Simulation summary

Task: estimate the LAK ΔSCF on r2SCAN geometries result for an O atom (neighbours Ga at 1.83 Å (which has 4 O), In at 2.08 Å (6 O), In at 2.12 Å (5 O); 2.74 Å from the defect) at interstitial H (charge -1; as H on metal; nearest metals Zn at 1.6 Å, In at 2.4 Å, Ga at 2.9 Å, In at 3.0 Å and In at 3.0 Å) in a-In–Ga–Zn–O with cation ratio In:Ga:Zn = 4:1:1 (remark: not checked against measurements; a learned potential made the glass; usually not the lowest form at this charge; without the cell's charged background, about 0.2 eV higher per unit of positive charge).
Answer: core-level O 1s binding-energy shift (relative to its element's mean in the defect-free film) -0.13 eV

Task: estimate the PBEsol ΔSCF on HSE06 geometries result for an O atom (bonded to 3 Hf at 2.03 to 2.16 Å; 4.6 Å from the defect's centre; 4.4 Å into the amorphous HfO2 from the interface) at a Si dangling bond (backed by three Si) with added O (charge -1; 0.1 Å into the amorphous HfO2 from the interface) in a stack of HfO2 film on the Si(001) substrate (remark: atoms' shifts narrowly missed their lab check; one small model of the interface).
Answer: core-level O 1s binding-energy shift (relative to the mean line inside the amorphous HfO2 without the defect) -0.55 eV, initial-state part of the O 1s shift (relative to the mean line inside the amorphous HfO2 without the defect) -0.42 eV and final-state (screening) part of the O 1s shift (relative to the mean line inside the amorphous HfO2 without the defect) -0.13 eV

Task: estimate the r2SCAN ΔSCF result for an O atom (of a hydroxyl; neighbours Ga at 1.88 Å (which has 4 O), In at 2.17 Å (5 O); H at 0.983 Å; 0.98 Å from the defect) at an O vacancy holding two H (charge +2; as one H on metal and a hydroxyl; the missing O was bonded to 1 In and 2 Ga; nearest metals Ga at 1.9 Å, In at 1.9 Å, Ga at 3.1 Å, Ga at 3.2 Å and Ga at 3.6 Å) in a-In–Ga–Zn–O with cation ratio In:Ga:Zn = 2:3:1 (remark: a learned potential made the glass; includes a lasting rearrangement of the glass; without the cell's charged background, about 0.2 eV higher per unit of positive charge).
Answer: core-level O 1s binding-energy shift (relative to its element's mean in the defect-free film) 1.48 eV

Task: estimate the PBEsol ΔSCF on HSE06 geometries result for an O atom (bonded to 4 Hf at 2.11 to 2.69 Å; 2.5 Å from the defect's centre; 2.7 Å into the amorphous HfO2 from the interface) at interstitial O (charge 0; 1.8 Å into the amorphous HfO2 from the interface) in a stack of amorphous HfO2 on amorphous SiO2 (remark: atoms' shifts narrowly missed their lab check; one small model of the interface; includes a wider rearrangement of the stack; atoms move off their sites).
Answer: core-level O 1s binding-energy shift (relative to the mean line inside the amorphous HfO2 without the defect) -0.25 eV, initial-state part of the O 1s shift (relative to the mean line inside the amorphous HfO2 without the defect) -0.09 eV and final-state (screening) part of the O 1s shift (relative to the mean line inside the amorphous HfO2 without the defect) -0.16 eV

Q: What does LAK ΔSCF on r2SCAN geometries give for an O atom (neighbours Ga at 1.82 Å (which has 4 O), Zn at 1.87 Å (4 O), Zn at 2.02 Å (4 O); 3.33 Å from the defect) at an O vacancy holding one H (charge -1; as H on metal; the missing O was bonded to 3 Ga; nearest metals Ga at 1.2 Å, Ga at 1.8 Å, Ga at 2.8 Å, Ga at 2.9 Å and Zn at 3.5 Å) in amorphous ternary oxide containing gallium and zinc in a mole ratio of 2 to 1 (remark: not checked against measurements; a learned potential made the glass; metals trap two of the electrons; without the cell's charged background, about 0.2 eV higher per unit of positive charge)?
A: The core-level O 1s binding-energy shift (relative to its element's mean in the defect-free film) is -0.77 eV.

Task: estimate the HSE06 ΔSCF on r2SCAN geometries result for an O atom (neighbours Ga at 1.92 Å (which has 4 O), In at 2.12 Å (5 O), Zn at 2.19 Å (4 O), In at 2.29 Å (4 O); 2.54 Å from the defect) at an O vacancy holding one H (charge -1; as H on metal; the missing O was bonded to 3 In and 1 Zn; nearest metals In at 1.7 Å, Zn at 1.7 Å, In at 2.1 Å, In at 2.5 Å and Ga at 3.6 Å) in amorphous InGaZnO4 (a-InGaZnO4) (remark: not checked against measurements; a learned potential made the glass; it may ionize in a larger cell; metals trap two of the electrons, and in HSE06 such forms are almost never as stable as charge +1; without the cell's charged background, about 0.2 eV higher per unit of positive charge).
Answer: core-level O 1s binding-energy shift (relative to its element's mean in the defect-free film) 0.18 eV

Q: What does r2SCAN ΔSCF on r2SCAN+rVV10 geometries give for an O atom (in CH3O3S; bonded to S; accepting 2 H bonds from O) of the adsorbed product of the step OH* + MeSO3H → O3SMe* + H2O on OH-terminated α-cristobalite SiO2(101) bearing 4.9 single Si–OH groups per square nanometer (adsorption density 0.61 nm⁻²) (remark: not checked against measurements; the product may have lower forms)?
A: The core-level O 1s binding-energy shift (relative to O bonded to S in gaseous MeSO3H) is -0.05 eV.

Task: estimate the r2SCAN ΔSCF result for Ti on Si's site next to interstitial O in 4H-SiC [P63mc] (4H polytype, charge -2, on the Si site with 4 C at 1.88 to 1.89 Å, atom: O with 3 Si at 1.77 to 1.80 Å, 1 Ti at 1.90 Å and 3 C at 2.29 to 2.31 Å, part of the defect) (remark: such values missed their lab check).
Answer: core-level O 1s binding-energy shift (relative to O on C's site at charge +2) -4.65 eV, initial-state part of the O 1s shift (relative to O on C's site at charge +2) -5.27 eV and final-state (screening) part of the O 1s shift (relative to O on C's site at charge +2) 0.62 eV